Relaxed structures from a DFT study of interstitial H near the interface of HfO2 on GaN(0001)

They can include metastable forms and reference structures, such as a clean host or a free molecule. Learned potentials proposed many of the starting structures, and made any amorphous part.

A periodic cell (Ga75H5Hf36N75O73, charge -1), relaxed in r2SCAN:
264
Lattice="11.4785 0 0 -0.4415 11.47 0 0.3635 -0.1144 23.3649" pbc="T T T"
N 6.737 0.431 0.075
N 8.936 2.614 0.084
N 5.77 3.422 0.083
N 4.889 6.409 0.148
N 10.278 7.877 0.086
N 1.007 10.274 0.11
N 0.596 1.628 0.158
N 2.573 4.011 0.154
N 10.974 4.739 0.176
N 1.863 7.053 0.182
N 7.022 8.642 0.206
N 4.177 9.364 0.203
N 3.667 1.009 0.314
N 8.016 5.649 0.272
N 9.345 10.947 0.303
Ga 4.369 4.6 0.74
Ga 0.568 8.45 0.699
Ga 8.846 9.085 0.691
Ga 2.81 10.619 0.741
Ga 8.494 0.859 0.79
Ga 5.398 1.653 0.832
Ga 10.723 2.93 0.806
Ga 7.543 3.805 0.783
Ga 1.257 5.292 0.82
Ga 9.839 6.129 0.828
Ga 5.854 10.089 0.83
Ga 2.261 2.232 0.903
Ga 3.569 7.641 0.916
Ga 6.644 6.869 0.956
Ga -0.319 11.415 0.96
N 8.47 0.776 2.748
N 4.442 4.595 2.733
N 0.516 8.412 2.705
N 8.888 9.153 2.703
N 2.737 10.691 2.739
N 5.378 1.557 2.774
N 2.273 2.272 2.832
N 10.675 3.015 2.784
N 7.572 3.831 2.754
N 1.353 5.339 2.779
N 9.772 6.119 2.783
N 3.581 7.644 2.837
N 5.831 9.991 2.787
N 6.666 6.872 2.855
N -0.373 11.437 2.859
Ga 6.708 0.291 3.416
Ga 3.614 0.996 3.403
Ga 8.899 2.551 3.406
Ga 5.792 3.349 3.39
Ga 2.693 4.078 3.407
Ga 11.079 4.816 3.409
Ga 8.018 5.601 3.434
Ga 4.889 6.351 3.437
Ga 1.795 7.125 3.407
Ga 10.226 7.914 3.374
Ga 7.139 8.684 3.404
Ga 4.06 9.442 3.402
Ga 0.985 10.161 3.407
Ga 9.314 10.925 3.397
Ga 0.505 1.764 3.456
N 5.792 3.322 5.343
N 10.208 7.901 5.341
N 6.694 0.256 5.359
N 3.598 1.004 5.354
N 0.494 1.773 5.393
N 8.885 2.54 5.367
N 2.697 4.077 5.361
N 11.082 4.831 5.37
N 8 5.602 5.383
N 4.904 6.363 5.376
N 1.806 7.125 5.369
N 7.128 8.661 5.361
N 4.042 9.42 5.355
N 0.949 10.174 5.36
N 9.321 10.936 5.35
Ga 11.531 -0.024 5.986
Ga 8.458 0.746 6.003
Ga 5.366 1.529 5.973
Ga 2.27 2.285 5.988
Ga 10.649 3.052 6.017
Ga 7.555 3.813 6.003
Ga 4.462 4.583 5.996
Ga 1.369 5.34 6.013
Ga 9.77 6.122 5.999
Ga 6.666 6.883 6.011
Ga 3.579 7.64 5.998
Ga 0.483 8.399 6.009
Ga 8.889 9.162 6.019
Ga 5.803 9.935 5.99
Ga 2.714 10.686 5.99
N 11.524 -0.011 7.931
N 5.371 1.514 7.911
N 2.268 2.283 7.93
N 4.462 4.58 7.931
N 5.792 9.923 7.934
N 2.701 10.677 7.931
N 8.459 0.724 7.952
N 10.648 3.051 7.975
N 7.547 3.802 7.957
N 1.364 5.336 7.976
N 9.752 6.12 7.953
N 6.649 6.883 7.969
N 3.577 7.629 7.951
N 0.463 8.399 7.96
N 8.884 9.163 7.976
Ga 3.604 1 8.528
Ga 6.678 0.229 8.568
Ga 0.51 1.757 8.579
Ga 8.874 2.51 8.564
Ga 5.757 3.296 8.575
Ga 2.719 4.06 8.591
Ga 11.059 4.852 8.61
Ga 7.984 5.606 8.57
Ga 4.882 6.342 8.622
Ga 1.805 7.141 8.581
Ga 7.114 8.672 8.621
Ga 4.034 9.413 8.583
Ga 0.923 10.193 8.57
Ga 9.351 10.934 8.639
Ga 10.183 7.885 8.654
N 3.628 0.991 10.439
N 6.684 0.212 10.504
N 0.527 1.766 10.53
N 8.864 2.486 10.526
N 5.731 3.287 10.511
N 2.737 4.049 10.532
N 7.947 5.592 10.509
N 1.785 7.153 10.525
N 4.025 9.413 10.532
N 0.91 10.211 10.501
N 11.025 4.857 10.584
N 4.852 6.324 10.589
N 10.17 7.872 10.624
N 7.107 8.684 10.566
N 9.378 10.935 10.603
Ga 10.652 3.032 11.049
Ga 7.505 3.784 10.998
Ga 8.43 0.67 11.13
Ga 5.372 1.492 11.148
Ga 2.333 2.249 11.098
Ga 1.377 5.313 11.078
Ga 6.639 6.898 11.112
Ga 0.464 8.453 11.129
Ga 2.691 10.708 11.073
Ga 3.551 7.647 11.157
Ga 5.764 9.948 11.239
Ga 11.576 0.005 11.304
Ga 9.659 6.104 11.305
Ga 8.864 9.165 11.34
Ga 4.455 4.531 11.357
O 7.462 3.634 12.844
O 5.397 1.266 12.949
O 2.478 2.091 12.929
O 10.586 2.781 12.896
O 1.632 5.37 12.85
H 8.832 9.246 12.895
O 2.59 10.878 12.878
O 8.323 0.602 13.039
O 6.447 6.909 12.954
O 0.671 8.636 12.994
O 9.13 6.143 13.086
O 3.462 7.792 13.052
O 5.707 9.935 13.093
O 0.38 0.126 13.157
O 4.757 4.368 13.225
Hf 8.791 2.457 13.826
Hf 1.626 7.034 13.848
Hf 0.753 2.088 14.032
Hf 3.918 0.805 14.1
Hf 6.716 5.179 14.068
Hf 5.169 8.069 14.181
Hf 1.217 10.207 14.344
Hf 6.931 11.034 14.573
O -0.006 6.165 14.759
O 5.061 6.204 14.829
O 8.704 4.164 14.958
Hf 9.513 6.222 15.028
O 6.833 8.977 14.969
O 1.882 3.432 15.057
O 1.905 0.86 15.196
H 11.043 3.734 15.212
Hf 3.959 4.472 15.204
O 3.067 10.486 15.21
O 10.345 1.686 15.302
O 7.717 1.664 15.421
O 2.539 5.975 15.395
O 5.659 0.229 15.539
O 1.449 8.32 15.525
O 4.224 2.332 15.608
O 5.996 4.084 15.743
O 7.534 6.41 15.708
O 11.317 10.204 15.8
O 8.505 10.659 15.925
Hf 0.782 4.829 16.139
O 4.259 8.367 16.153
O 9.709 7.959 16.253
Hf 10.614 0.142 16.667
Hf 6.143 2.1 16.693
Hf 9.509 3.186 16.73
Hf 7.767 8.665 16.686
O 9.953 5.267 16.791
Hf 4.237 10.332 16.855
Hf 2.586 2.008 16.969
Hf 2.907 7.137 17.057
Hf 0.026 8.573 17.139
O 2.576 4.137 17.158
O 4.536 5.608 17.185
O 6.26 10.009 17.206
O 0.778 6.501 17.434
O 7.62 3.444 17.478
Hf 6.694 5.406 17.453
O 0.848 1.264 17.578
O 11.413 3.734 17.656
O 3.53 0.36 17.783
O 2.046 8.865 17.947
O 9.825 1.539 17.988
O 6.787 7.418 18.029
O 10.67 10.201 18.184
O 6.19 0.835 18.319
O 4.355 2.646 18.258
Hf 10.47 5.597 18.739
O 8.461 5.796 18.741
O 8.27 9.435 18.673
Hf 3.727 4.559 18.831
O 4.46 9.859 18.906
O 3.082 6.607 19.073
O 10.619 7.615 19.1
Hf 11.517 2.331 19.193
O 5.806 4.764 19.226
Hf 6.467 10.465 19.173
O 1.962 3.205 19.431
Hf 4.398 0.964 19.651
O 10.087 3.788 19.652
Hf 7.965 7.489 19.78
Hf 2.898 8.908 19.761
Hf 9.727 10.415 19.936
O 11.469 0.558 20.27
O 8.454 0.121 20.393
O 6.523 8.875 20.483
O 2.479 10.705 20.46
O 5.593 2.4 20.738
O 5.836 -0.028 20.767
O 1.46 7.922 20.907
O 3.863 4.661 20.992
O 9.935 5.958 21.04
O 9.128 8.689 20.995
O 1.222 5.249 21.083
O 4.074 7.891 21.102
O 2.891 1.55 21.161
Hf 6.12 4.325 21.153
O 6.873 6.384 21.192
O 11.246 9.833 21.213
O 11.569 2.825 21.327
O 7.937 3.399 21.255
Hf 10.933 7.763 21.265
Hf 7.19 1.286 21.474
Hf 2.014 3.38 21.508
Hf 2.707 6.42 21.506
Hf 1.466 -0.047 21.587
Hf 9.955 3.989 21.659
Hf 5.808 7.998 22.082
H 8.256 5.771 22.647
H 3.987 1.01 22.663
H 9.793 10.854 22.655

A periodic cell (Ga75H5Hf36N75O73, net moment 1 μB), relaxed in r2SCAN:
264
Lattice="11.4785 0 0 -0.4415 11.47 0 0.3635 -0.1144 23.3649" pbc="T T T"
N 8.918 2.606 0.006
N 5.772 3.428 0.031
N 6.728 0.436 0.061
N 0.585 1.623 0.097
N 2.554 4.018 0.098
N 10.949 4.734 0.1
N 4.864 6.415 0.123
N 10.268 7.877 0.079
N 0.996 10.273 0.102
N 1.838 7.047 0.19
N 7.014 8.646 0.199
N 4.161 9.362 0.187
N 3.656 1.009 0.295
N 8.004 5.654 0.25
N 9.332 10.944 0.294
Ga 4.364 4.597 0.723
Ga 0.552 8.454 0.724
Ga 8.834 9.088 0.709
Ga 8.486 0.859 0.784
Ga 5.39 1.659 0.82
Ga 10.702 2.924 0.766
Ga 7.546 3.807 0.76
Ga 1.228 5.277 0.812
Ga 9.824 6.119 0.816
Ga 5.846 10.099 0.837
Ga 2.796 10.621 0.751
Ga 2.241 2.231 0.877
Ga 3.548 7.637 0.935
Ga -0.336 11.421 0.95
Ga 6.638 6.867 0.954
N 8.457 0.774 2.737
N 10.659 3.01 2.745
N 7.561 3.825 2.728
N 4.428 4.589 2.708
N 0.501 8.409 2.71
N 8.875 9.149 2.705
N 2.723 10.687 2.735
N 5.363 1.557 2.757
N 2.256 2.271 2.803
N 1.334 5.328 2.761
N 9.761 6.111 2.765
N 6.652 6.867 2.848
N 3.565 7.639 2.842
N 5.814 9.988 2.782
N -0.385 11.437 2.846
Ga 6.694 0.292 3.414
Ga 3.6 0.998 3.398
Ga 0.488 1.765 3.448
Ga 8.887 2.548 3.401
Ga 5.782 3.344 3.383
Ga 2.679 4.071 3.4
Ga 11.061 4.805 3.409
Ga 8.005 5.593 3.429
Ga 4.877 6.343 3.438
Ga 1.776 7.115 3.412
Ga 10.209 7.905 3.379
Ga 7.124 8.68 3.41
Ga 4.045 9.441 3.411
Ga 0.969 10.161 3.414
Ga 9.302 10.924 3.399
N 5.781 3.314 5.336
N 10.193 7.889 5.344
N 6.678 0.251 5.357
N 3.584 0.999 5.351
N 0.478 1.767 5.388
N 8.873 2.533 5.363
N 2.683 4.067 5.355
N 11.067 4.819 5.37
N 7.987 5.593 5.378
N 4.891 6.354 5.378
N 1.79 7.113 5.372
N 7.112 8.655 5.367
N 4.028 9.414 5.36
N 0.933 10.166 5.367
N 9.307 10.931 5.353
Ga 11.515 -0.029 5.993
Ga 8.442 0.74 6.004
Ga 5.352 1.524 5.979
Ga 2.254 2.275 5.987
Ga 10.632 3.042 6.025
Ga 7.542 3.806 6.004
Ga 4.45 4.571 5.992
Ga 1.353 5.328 6.017
Ga 9.754 6.111 6.004
Ga 6.656 6.874 6.014
Ga 3.564 7.633 5.997
Ga 0.466 8.389 6.014
Ga 8.876 9.154 6.021
Ga 5.789 9.932 5.995
Ga 2.7 10.681 5.991
N 5.356 1.509 7.926
N 2.25 2.268 7.939
N 4.449 4.566 7.933
N 5.775 9.923 7.944
N 2.687 10.667 7.938
N 11.507 -0.022 7.95
N 8.439 0.715 7.961
N 10.628 3.036 7.996
N 7.533 3.794 7.965
N 1.346 5.32 7.992
N 9.735 6.106 7.966
N 6.64 6.873 7.981
N 3.56 7.625 7.958
N 0.443 8.383 7.976
N 8.872 9.153 7.985
Ga 3.59 0.987 8.533
Ga 6.663 0.224 8.586
Ga 0.495 1.746 8.588
Ga 8.849 2.497 8.577
Ga 5.748 3.291 8.587
Ga 2.709 4.043 8.585
Ga 11.036 4.838 8.621
Ga 7.97 5.589 8.584
Ga 4.866 6.333 8.604
Ga 1.791 7.127 8.577
Ga 7.099 8.672 8.616
Ga 4.022 9.408 8.589
Ga 0.913 10.177 8.564
Ga 9.324 10.926 8.643
Ga 10.16 7.868 8.665
N 6.67 0.212 10.539
N 3.612 0.973 10.454
N 8.835 2.466 10.549
N 5.725 3.284 10.537
N 2.735 4.029 10.539
N 7.931 5.575 10.544
N 1.775 7.127 10.544
N 0.91 10.178 10.509
N 0.512 1.742 10.568
N 10.997 4.842 10.626
N 4.836 6.318 10.576
N 7.091 8.694 10.567
N 4.018 9.408 10.555
N 9.344 10.923 10.623
N 10.143 7.845 10.659
Ga 7.493 3.764 11.047
Ga 1.362 5.287 11.029
Ga 2.329 2.236 11.097
Ga 10.617 3.01 11.053
Ga 6.617 6.905 11.06
Ga 3.548 7.637 11.142
Ga 0.444 8.42 11.112
Ga 2.683 10.696 11.095
Ga 11.552 -0.047 11.248
Ga 8.409 0.664 11.188
Ga 5.352 1.49 11.156
Ga 5.755 9.951 11.261
Ga 4.457 4.539 11.353
Ga 9.619 6.088 11.361
Ga 8.839 9.152 11.356
O 1.681 5.329 12.823
O 10.524 2.729 12.905
O 7.494 3.646 12.925
O 6.444 6.974 12.907
H 8.817 9.227 12.912
O 2.6 10.867 12.921
O 5.342 1.33 12.967
O 2.456 2.053 12.953
O 0.679 8.586 12.996
O 0.365 -0.023 13.148
O 8.295 0.599 13.138
O 3.473 7.776 13.06
O 5.705 9.97 13.141
O 4.783 4.465 13.235
O 9.011 6.086 13.195
H 1.393 4.391 13.701
Hf 1.669 7.024 13.836
Hf 0.656 1.866 13.925
Hf 8.788 2.453 13.923
Hf 6.826 5.306 14.018
Hf 3.884 0.889 14.124
Hf 5.21 8.132 14.143
Hf 1.245 10.11 14.308
O 1.232 3.748 14.559
O 0.035 6.113 14.743
Hf 6.966 11.02 14.693
O 5.207 6.279 14.878
O 6.921 8.946 14.961
O 8.91 4.123 15.077
Hf 9.584 6.166 15.109
Hf 4.118 4.535 15.222
O 1.835 1.123 15.345
O 10.426 1.772 15.343
O 2.965 10.625 15.308
O 2.607 5.974 15.36
O 5.648 0.317 15.539
O 1.512 8.287 15.498
O 7.806 1.69 15.609
O 4.16 2.412 15.617
O 6.103 4.109 15.719
O 7.634 6.395 15.76
O -0.069 10.199 15.812
O 8.613 10.633 15.931
O 4.286 8.46 16.078
Hf 0.82 4.846 16.229
O 9.782 7.9 16.333
Hf 10.718 0.142 16.675
Hf 6.086 2.137 16.737
Hf 7.824 8.662 16.697
Hf 9.422 3.102 16.912
O 2.631 4.082 16.93
O 10.184 5.126 16.859
Hf 4.256 10.39 16.854
Hf 2.968 7.206 16.986
Hf 2.522 1.97 17.137
O 4.561 5.611 17.14
O 6.32 10.098 17.114
Hf 0.083 8.603 17.19
O 0.145 3.268 17.258
Hf 6.681 5.447 17.444
O 0.85 6.505 17.436
O 7.567 3.486 17.603
O 0.93 0.949 17.804
O 3.596 0.401 17.852
O 2.088 8.905 17.915
O 9.827 1.428 18.046
O 6.718 7.471 18.004
O 4.431 2.712 18.232
O 10.627 10.173 18.174
O 6.207 0.847 18.326
O 8.505 5.953 18.665
O 8.243 9.438 18.678
Hf 3.733 4.598 18.787
Hf 10.469 5.772 18.793
O 4.509 9.806 18.853
O 3.122 6.636 18.967
Hf 11.555 2.253 19.147
O 10.809 7.727 19.115
Hf 6.47 10.494 19.148
O 5.788 4.857 19.23
O 2.009 3.16 19.263
O 10.181 3.821 19.399
Hf 4.438 1.015 19.701
Hf 7.846 7.552 19.804
Hf 2.933 8.895 19.751
Hf 9.723 10.419 19.939
O 11.434 0.56 20.333
O 8.451 0.115 20.397
O 6.485 8.928 20.518
O 2.53 10.681 20.495
O 5.63 2.426 20.723
O 5.848 -0.008 20.761
O 3.866 4.637 20.936
O 1.504 7.917 20.925
O 1.3 5.24 20.963
O 10.024 5.945 20.952
O 4.097 7.832 21.05
O 9.136 8.655 20.952
O 2.891 1.569 21.105
O 11.592 2.874 21.213
O 7.977 3.448 21.166
Hf 6.132 4.355 21.155
O 6.872 6.403 21.203
O 11.25 9.833 21.211
Hf 10.969 7.8 21.298
Hf 7.219 1.306 21.485
Hf 2.056 3.4 21.465
Hf 1.485 -0.066 21.599
Hf 9.984 3.98 21.567
Hf 2.729 6.423 21.558
Hf 5.775 8.033 22.135
H 3.994 0.993 22.644
H 8.244 5.775 22.626
H 9.775 10.86 22.645

A periodic cell (Ga75H5Hf36N75O73, net moment 1 μB), relaxed in r2SCAN:
264
Lattice="11.4785 0 0 -0.4415 11.47 0 0.3635 -0.1144 23.3649" pbc="T T T"
N 6.726 0.426 0.078
N 0.582 1.619 0.146
N 8.919 2.605 0.069
N 5.757 3.415 0.081
N 2.559 4.008 0.143
N 4.877 6.401 0.139
N 10.269 7.873 0.083
N 0.995 10.268 0.115
N 10.962 4.737 0.167
N 1.851 7.048 0.183
N 7.013 8.634 0.204
N 4.166 9.356 0.196
N 3.654 1.002 0.317
N 8.007 5.643 0.266
N 9.333 10.941 0.306
Ga 4.359 4.592 0.741
Ga 0.557 8.445 0.707
Ga 8.836 9.08 0.695
Ga 2.799 10.611 0.746
Ga 8.484 0.853 0.795
Ga 5.386 1.648 0.836
Ga 10.709 2.925 0.796
Ga 7.53 3.8 0.78
Ga 1.243 5.286 0.822
Ga 9.828 6.124 0.83
Ga 5.844 10.083 0.831
Ga 2.246 2.227 0.9
Ga 3.558 7.633 0.919
Ga 6.635 6.862 0.956
Ga -0.333 11.41 0.965
N 4.431 4.588 2.732
N 0.506 8.405 2.709
N 8.879 9.146 2.705
N 2.728 10.683 2.741
N 8.46 0.77 2.751
N 5.367 1.551 2.775
N 2.261 2.267 2.828
N 10.664 3.009 2.776
N 7.562 3.825 2.751
N 1.343 5.332 2.779
N 9.762 6.114 2.784
N 3.571 7.637 2.837
N 5.82 9.984 2.786
N 6.656 6.865 2.854
N -0.382 11.432 2.862
Ga 6.698 0.284 3.416
Ga 3.604 0.99 3.403
Ga 8.889 2.546 3.405
Ga 5.782 3.342 3.389
Ga 2.682 4.071 3.409
Ga 11.068 4.809 3.41
Ga 8.007 5.594 3.434
Ga 4.879 6.345 3.438
Ga 1.785 7.119 3.41
Ga 10.215 7.908 3.377
Ga 7.129 8.678 3.404
Ga 4.051 9.435 3.405
Ga 0.975 10.155 3.41
Ga 9.304 10.919 3.4
Ga 0.493 1.76 3.456
N 5.785 3.316 5.343
N 10.2 7.895 5.345
N 6.685 0.249 5.36
N 3.59 0.997 5.355
N 0.484 1.767 5.394
N 8.877 2.535 5.367
N 2.687 4.07 5.365
N 11.074 4.825 5.374
N 7.99 5.596 5.384
N 4.895 6.358 5.378
N 1.797 7.119 5.374
N 7.119 8.655 5.363
N 4.034 9.412 5.358
N 0.94 10.167 5.364
N 9.312 10.931 5.354
Ga 11.522 -0.029 5.987
Ga 8.449 0.741 6.003
Ga 5.359 1.523 5.973
Ga 2.261 2.276 5.986
Ga 10.639 3.045 6.018
Ga 7.547 3.807 6.002
Ga 4.456 4.576 5.993
Ga 1.36 5.334 6.016
Ga 9.76 6.117 5.998
Ga 6.658 6.878 6.01
Ga 3.57 7.634 5.999
Ga 0.474 8.394 6.012
Ga 8.879 9.157 6.019
Ga 5.795 9.929 5.992
Ga 2.706 10.679 5.988
N 11.517 -0.017 7.937
N 5.366 1.509 7.913
N 2.261 2.271 7.933
N 4.459 4.572 7.931
N 5.784 9.919 7.938
N 2.695 10.669 7.932
N 8.452 0.72 7.955
N 10.639 3.045 7.981
N 7.541 3.796 7.958
N 1.357 5.33 7.99
N 9.742 6.115 7.956
N 6.641 6.878 7.971
N 3.567 7.624 7.959
N 0.455 8.395 7.97
N 8.876 9.158 7.978
Ga 3.603 0.988 8.525
Ga 6.673 0.223 8.572
Ga 0.501 1.751 8.578
Ga 8.864 2.503 8.567
Ga 5.754 3.289 8.577
Ga 2.719 4.045 8.577
Ga 11.044 4.845 8.603
Ga 7.973 5.598 8.568
Ga 4.874 6.337 8.618
Ga 1.798 7.141 8.581
Ga 7.106 8.668 8.62
Ga 4.028 9.409 8.586
Ga 0.919 10.191 8.568
Ga 9.341 10.929 8.639
Ga 10.172 7.881 8.654
N 3.633 0.975 10.439
N 6.683 0.208 10.512
N 0.519 1.763 10.539
N 8.857 2.482 10.534
N 5.729 3.282 10.518
N 2.735 4.035 10.527
N 7.937 5.585 10.511
N 4.02 9.407 10.54
N 0.912 10.209 10.505
N 11.018 4.856 10.596
N 4.842 6.32 10.587
N 1.774 7.146 10.55
N 10.16 7.868 10.63
N 7.1 8.681 10.567
N 9.368 10.931 10.607
Ga 7.5 3.779 11.012
Ga 1.374 5.304 10.99
Ga 8.425 0.669 11.148
Ga 2.337 2.228 11.08
Ga 10.638 3.028 11.052
Ga 6.631 6.896 11.102
Ga 0.446 8.459 11.124
Ga 2.692 10.701 11.09
Ga 5.373 1.486 11.152
Ga 3.553 7.644 11.162
Ga 5.76 9.945 11.242
Ga 11.566 -0.005 11.285
Ga 9.638 6.106 11.309
Ga 8.852 9.162 11.344
Ga 4.46 4.529 11.355
O 1.76 5.4 12.797
O 2.497 2.05 12.911
O 10.583 2.832 12.913
O 7.464 3.64 12.865
O 6.431 6.917 12.944
H 8.826 9.243 12.9
O 2.601 10.867 12.905
O 5.411 1.273 12.958
O 0.643 8.682 13
O 8.337 0.615 13.062
O 9.092 6.142 13.089
O 3.442 7.798 13.061
O 5.7 9.941 13.1
O 0.37 0.121 13.153
O 4.746 4.394 13.226
H 1.681 4.605 13.419
Hf 8.791 2.478 13.858
Hf 1.612 7.147 13.899
Hf 0.735 2.067 13.996
Hf 3.919 0.847 14.096
Hf 6.713 5.199 14.066
Hf 5.181 8.082 14.173
Hf 1.191 10.257 14.344
Hf 6.932 11.046 14.589
O 1.707 3.733 14.653
O 0.006 6.113 14.653
O 5.077 6.222 14.849
O 8.753 4.176 14.984
Hf 9.518 6.234 15.023
O 6.846 8.979 14.967
Hf 3.953 4.495 15.224
O 1.877 0.999 15.257
O 10.398 1.807 15.34
O 2.997 10.586 15.282
O 2.545 6.026 15.383
O 5.653 0.253 15.542
O 7.732 1.677 15.453
O 1.435 8.359 15.502
O 4.165 2.35 15.609
O 5.995 4.086 15.734
O 7.549 6.411 15.712
O -0.135 10.256 15.837
O 8.523 10.681 15.912
Hf 0.757 4.848 16.149
O 4.24 8.405 16.121
O 9.73 7.98 16.231
Hf 10.604 0.178 16.683
Hf 6.129 2.113 16.71
Hf 7.774 8.665 16.688
Hf 9.496 3.214 16.783
O 10.005 5.307 16.785
Hf 4.249 10.338 16.863
O 2.542 4.022 17.006
Hf 2.603 1.904 17.064
Hf 2.899 7.159 17.058
O 4.479 5.576 17.161
Hf 0.011 8.604 17.181
O 6.279 10.028 17.185
O 0.789 6.543 17.384
O 7.583 3.465 17.501
Hf 6.67 5.412 17.454
O 0.831 1.24 17.634
O 11.417 3.755 17.692
O 3.531 0.315 17.879
O 2.033 8.881 17.949
O 9.811 1.544 18.013
O 6.764 7.425 18.021
O 4.37 2.642 18.25
O 10.639 10.225 18.192
O 6.177 0.822 18.319
O 8.459 5.813 18.713
O 8.263 9.429 18.675
Hf 3.68 4.537 18.804
Hf 10.469 5.603 18.752
O 4.484 9.792 18.889
O 3.054 6.581 19.043
O 10.655 7.629 19.084
Hf 11.492 2.336 19.212
O 5.76 4.78 19.218
Hf 6.464 10.459 19.172
O 1.984 3.2 19.394
O 10.034 3.78 19.645
Hf 4.41 0.974 19.712
Hf 7.946 7.489 19.785
Hf 2.897 8.915 19.768
Hf 9.715 10.423 19.955
O 11.456 0.564 20.301
O 8.447 0.122 20.403
O 6.524 8.877 20.496
O 2.514 10.7 20.504
O 5.589 2.4 20.747
O 5.839 -0.035 20.775
O 1.463 7.92 20.909
O 3.842 4.647 20.969
O 9.928 5.965 21.012
O 9.13 8.679 20.986
Hf 6.097 4.339 21.148
O 1.219 5.252 21.052
O 4.075 7.865 21.074
O 2.878 1.557 21.159
O 6.863 6.379 21.186
O 11.249 9.828 21.209
O 11.564 2.854 21.31
O 7.913 3.412 21.255
Hf 10.935 7.765 21.272
Hf 7.195 1.296 21.491
Hf 2.016 3.391 21.504
Hf 2.699 6.418 21.513
Hf 1.463 -0.052 21.604
Hf 9.932 3.995 21.653
Hf 5.793 7.999 22.09
H 8.241 5.77 22.643
H 3.979 1.001 22.666
H 9.782 10.855 22.658
